First-principles data

compound & space group & system & theory & remark & result \\
\hline
Al$_2$GaIn$_7$P$_6$As$_4$ & No. 5 & - & DFT-HSE06 & - & density 4.694 g/cm³; mean nearest-neighbor separation 2.502 angstrom; cell length a 5.845 angstrom; b 29.27 angstrom; c lattice constant 5.844 angstrom; ∠(a, c) of the conventional cell 90.09 degrees \\
stannite-type copper zinc tin selenide & - & point defect Bi$_{Se}$, substitution level 1/16 & PET-OMAD-S (machine-learned potential) & - & substitution energy 1.62 eV \\
PtCu3 & Pm-3m & Mo substituting for Pt, 1 in 8 & DFT-r2SCAN & - & cell length a 3.686 angstrom; average distance from the impurity site to the 12 nearest atoms 2.601 angstrom; ΔV$_{atom}$/V$_{atom}$ 0.186 % \\
ZnHgBe₂SeTe₃ & Pmm2 & - & PBEsol+U & doubtful: it includes the strain energy of another functional's geometry & ΔH$_{mix}$ relative to Hg$_3$ZnSeTe$_3$ (Pmm2) and Be$_3$ZnSeTe$_3$ (Pmm2) 24.01 meV per atom \\
Pd-Ag-Zn compound Pd$_3$AgZn & No. 12 & point defect Li$_{Ag}$, substitution level 1/6 & DFT-r2SCAN & - & mean density of states in a window of roughly ±0.4 eV centred on E$_F$ 0.385 states/eV per atom \\
Sr-Rh-Ga compound SrRh$_2$Ga$_2$ & No. 129 & - & DFT-HSE06 & - & mean density of states in a window of roughly ±0.2 eV centred on E$_F$ 0.348 states/eV per atom \\
Cd$_5$SSe$_3$Te & No. 8 & point defect S$_{Se}^{0}$ (site 2 of 3), supercell of 30 atoms & N12-SX & - & computed largest gap near E$_F$ 0.814 eV; computed E$_{LUMO}$ − E$_{HOMO}$ 0.814 eV \\
tin lead mercury selenide (SnPb$_3$HgSe$_5$) & No. 8 & - & DFT-PBEsol & doubtful: the cells may differ in a second way, such as a distortion that only some of them made, so their differences needn't come from the stated change & average volume per atom 27.0 Å³/atom \\
Sr-Ag-In compound Sr$_2$Ag$_2$In & No. 127 & - & PET-MAD-S 1.6 (machine-learned potential) & - & frequency of the lowest Γ-point optical mode (negative values denote imaginary frequencies) 33.86 cm-1 \\
Ir-Co-Ag compound Ir$_2$Co$_3$Ag & No. 156 & (11$\bar{2}$0) surface, 4.0 Å thick film & DFT-r2SCAN & - & work function φ 4.49 eV \\
UIr2Ge2 & I4/mmm & Pt substituting for Ir, 1 in 10 & DFT-r2SCAN & not the ground state & mean density of states in a window of roughly ±0.4 eV centred on E$_F$ 0.635 states/eV per atom; electron spin polarization in an energy window around E$_F$ 38.63 %; total magnetic moment per cell 12.48 Bohr magnetons; maximum site-projected spin moment 2.413 Bohr magnetons \\
TiVO4 & Pmc21 & (110) surface, 10.4 Å film & BEEF-vdW & - & CBM depth below vacuum 5.42 eV \\